First-principles data

* monoclinic hafnia [P21/c], Si-on-Hf substitution (Si_Hf), net spin 0 μB at charge 0 and 1 μB at charge -1, in a metastable form at charge 0: DD-r2SCAN (remark: one vibration describes it poorly; the host also self-traps holes; such values missed their lab check) full width at half maximum of the emission band at 0 K for hole capture at charge -1 0.42 eV